Calculated properties

Compound; Case; Functional; Remark; O 1s binding energy shift without final-state effects, relative to the O average in the defect-free film [eV]; Initial-state oxygen 1s core-electron binding energy minus that of the same atom without the defect [eV]
InGaZnO4 quenched into the amorphous state at 3 K ps⁻¹; "O atom (bonded to 2 In, 1 Ga and 1 Zn; 3.43 Å from the defect) at an O vacancy holding two H (charge 0; as two H on metals; the missing O was bonded to 1 In, 1 Ga and 1 Zn; nearest metals Zn at 2.1 Å, In at 2.1 Å, Zn at 2.7 Å, Ga at 3.0 Å and Ga at 3.1 Å)"; DFT (r2SCAN); "not checked against measurements; a learned potential made the glass; with the core hole its sign may differ"; 0.26; -0.12
amorphous indium gallium zinc oxide with an atomic ratio of In:Ga:Zn = 3:1:2; "O atom (bonded to 4 Zn; 2.66 Å from the defect) at interstitial H (charge -1; as H on metal; nearest metals Ga at 1.6 Å, Zn at 2.1 Å, In at 3.1 Å, Zn at 3.2 Å and In at 3.3 Å)"; DFT (r2SCAN); "not checked against measurements; a learned potential made the glass; usually not the lowest form at this charge; includes a lasting rearrangement of the glass; without the cell's charged background, about 0.2 eV higher per unit of positive charge; with the core hole its sign may differ"; -0.10; -0.07